Simulation summary

formula  system  theory  C$_{Q}$(²⁵Mg) [MHz]  ∫(ρ↑ − ρ↓) dV over the atom's Voronoi cell [electrons]
B1 magnesium monoxide  rhodium substituting for magnesium (RhMg), charge -1, spin 1, about Oh symmetry, nucleus: Mg with 6 O at 1.97 to 2.12 Å, 4.25 Å from the atom with the most spin, mean of 6 alike  r2SCAN on HSE06 geometries  -7.06  0.006